formula  space group  case  functional  remark  result
NaO$_3$ (sodium ozonide)  Imm2  (010) facet, 10.8 Å film  HSE06 hybrid DFT  doubtful: it includes the strain energy of another functional's geometry  surface energy 0.53 J/m²
Hf$_3$Zn$_2$In  P4/mmm  -  PET-OMat-S (machine-learned potential)  -  formation energy -0.17 eV per atom
InAlTe$_3$  R3m  $\mathrm{Co_{Al}}$ defect, 1 in 7  r2SCAN+rVV10  doubtful: the result may have an error that comes from the set-up or the analysis  density of states within about 0.4 eV of the Fermi level 0.072 states/eV per atom
UNI  P4/nmm  sheet, 1 layer  rVV10  -  mean distance to the nearest neighbour 2.671 Å; height between the outermost atoms 6.350 Å; lattice constant a 3.942 Å
VPd2Cu  Fmmm  Nb substituting for V, 1 in 8  SevenNet-0 (machine-learned potential)  -  substitution energy -0.60 eV
Sc2HfZn6  P6/mmm  -  DFT (PBEsol)  -  density of states within about 0.2 eV of the Fermi level 0.716 states/eV per atom; shear modulus (Hill average) 65.23 GPa; Young's modulus (Hill average) 160.4 GPa; elastic constant C11 211.2 GPa; elastic constant C12 50.16 GPa; elastic constant C13 61.32 GPa
Be$_{12}$Mo  I4/mmm  neutral $\mathrm{V_{Mo}}$ defect, 52-atom cell, Mo-rich  SevenNet-0 (machine-learned potential)  -  formation energy 3.27 eV
CsRbTe3  Cmc21  (110) surface, 6.8 Å film  DFT-LDA  doubtful: it includes the strain energy of another functional's geometry  surface energy 0.21 J/m²